Calculated properties

DD-PBE0 on HSE06 geometries predicts that Au on Si's site in 3C-SiC (F-43m) (3C polytype, charge -2, spin 1/2, about Cs symmetry, nucleus: C with 4 Si at 1.87 to 1.91 Å, 2.92 Å from the atom with the most spin, mean of 2 alike) has an isotropic HFCC for ¹³C of 15.4 MHz, an anisotropic ¹³C HFC A_aniso (A∥ = A_iso + 2A_aniso) of 2.95 MHz and a Voronoi atomic spin population ρ of 0.028 electrons.
HSE predicts that the Ag_{C} defect in cubic diamond (C) (charge -1, spin 1, about C3v symmetry, nucleus: C with 4 C at 1.47 to 1.56 Å, 2.64 Å from the atom with the most spin, mean of 3 alike) has an isotropic HFCC for ¹³C of -8.83 MHz, an anisotropic ¹³C HFC A_aniso (A∥ = A_iso + 2A_aniso) of 0.39 MHz, a Voronoi atomic spin population ρ of -0.007 electrons, an integrated s spin density inside the atomic PAW sphere of -0.003 electrons and a p-projected spin magnetization within the atom's PAW sphere of -0.011 electrons.